First-principles data

formula & symmetry & system & functional & remark & result \\
\hline
palladium boride (PdB) & #129 & - & HSEsol & doubtful: the k-mesh, or the interpolation on it, may be too coarse & DOS within ~0.2 eV of E_F 0.179 states/eV per atom; average v_F 6.234 10⁵ m/s \\
SbB3P2As2 & #156 & in the AlB3P2As2 lattice & PBEsol & - & DOS within ~0.2 eV of E_F 0.340 states/eV per atom \\
MnP-type NiSi & #62 & uniaxially strained by +0.75% along [010] & r2SCAN & - & DOS within ~0.2 eV of E_F 0.256 states/eV per atom; strain-induced change in total energy 0.294 meV atom⁻¹; uniaxial normal stress (compression negative) 1.158 GPa \\
hafnium zirconium titanium nitride (Hf2ZrTiN4) & #156 & - & r2SCAN & - & DOS within ~0.2 eV of E_F 0.284 states/eV per atom \\
CuBrCl & #11 & - & rVV10 & - & DOS within ~0.2 eV of E_F 0.712 states/eV per atom; spin polarisation of the electronic states near the Fermi level -0.77 %; Voigt–Reuss–Hill shear modulus 8.80 GPa; Hill-averaged Young's modulus 23.21 GPa; isotropic Poisson ratio (VRH) 0.319 \\
Al4NP2Sb & P3m1 & on the lattice of Ga4NP2Sb & PBEsol & - & DOS within ~0.2 eV of E_F 0.123 states/eV per atom \\
cobalt iridium silicide (CoIrSi4) & #166 & - & r2SCAN+SOC & - & DOS within ~0.2 eV of E_F 0.300 states/eV per atom \\
intermetallic LaNi2Ga & #166 & in the LaNi2Si lattice & WC & doubtful: the average over energy may be far from the value at the Fermi level itself, and can even change the other way & DOS within ~0.2 eV of E_F 0.734 states/eV per atom \\